Calculated properties

crystal, symmetry, case, functional, calculated E_gap [eV]
ScB₃O₆, C2, start: r²SCAN, GW (G0W0@r2SCAN), 8.16
Bi2SeS2, Pnma, -, DFT-HSE06, 1.79
GaAlSb2, R3m, -, DD-r2SCANH with spin-orbit coupling, 0.83
CrSc₇Au₈S₁₆, R3̄m, -, r2SCANh, 2.00
Cd₂Ge₂AsP₃, C2, -, DFT-HSE06, 1.43
Hf3TiO8, I-42m, -, DFT-HSE06, 5.16
InAl2Sb3, Cc, -, r2SCAN+rVV10, 1.33
Ru₂Pd₁₄NTe₁₆, Amm2, no spin, DFT-r2SCAN, 0.00